Re$_2$STe$_3$ [P$\bar{3}$m1, #164] / DFT-HSE06 / D(E) averaged from about 0.4 eV below to about 0.4 eV above E$_F$ 0.627 states/eV per atom
AlPSSe$_3$ [P1, #1] / MACE-MPA-0+D3(BJ) (machine-learned potential) (remark: without LO-TO splitting) / top zone-centre optical mode 458 cm^-1
Ba$_3$MgN$_2$O [P4/mmm, #123] / HLE17 / hole effective mass (harmonic mean over directions) 0.872 m₀
SnHfSi$_2$O$_8$ [Cmmm, #65] / r²SCAN+rVV10 / hole effective mass (harmonic mean over directions) 1.541 m₀
LaBiAl$_2$O$_6$ [Imm2, #44] / WC (remark: doubtful: it includes the strain energy of another functional's geometry) / formation energy from the elements -2.76 eV atom⁻¹
MgCdGe$_2$As$_4$ [I$\bar{4}$, #82], +1% uniaxial strain along [100] / DFT-PBEsol / theoretical lowest direct bandgap 0.228 eV
ZnH2CdO2Cl2 [P3m1] / DFT-r2SCAN / lowest q = 0 optical phonon frequency ν$_{opt}$ (minus sign if imaginary) 30.72 cm^-1 / mean high-frequency relative permittivity 3.352 / mean long-wavelength refractive index 1.831 / extraordinary minus ordinary refractive index -0.085
Sc$_3$Te$_2$Se [P$\bar{3}$m1, #164], -1.5% uniaxial strain along [0001] / rev-vdW-DF2 / average volume per atom 23.3 Å³/atom
TiPtSi [P63mc] / DFT-PBEsol / shear sound speed (polycrystalline) 2.751 km s⁻¹ / Debye temperature Θ$_D$ from the average sound velocity 371.4 K
Cu2GaBTe4 [I-4] / DFT-PBEsol (remark: doubtful) / static dielectric constant ε$_0$ 14.4
AgBi$_3$O$_6$ [P2/m, #10] / DFT-HSE06 / average volume per atom 15.4 Å³/atom
ZrTiAg [I4mm, #107], +2% uniaxial strain along [100] / EAM (force field) / lowest q = 0 optical phonon frequency ν$_{opt}$ (minus sign if imaginary) 116.2 cm^-1
Nb2O2IBr3 [P1] / r²SCAN+D3(BJ) (remark: doubtful) / electron effective mass 0.91 m₀
Cs$_4$AuAgAs$_2$ [C2/m, #12] / DFT-HSE06 / theoretical lowest direct bandgap 1.584 eV / hole effective mass (harmonic mean over directions) 1.141 m₀
Y$_2$Sc$_2$Se$_3$S [Pm, #6] / DFT-r2SCAN / D(E) averaged from about 0.2 eV below to about 0.2 eV above E$_F$ 0.229 states/eV per atom
TiAuZn$_2$ [P4/mmm, #123] / DFT-r2SCAN / average volume per atom 15.5 Å³/atom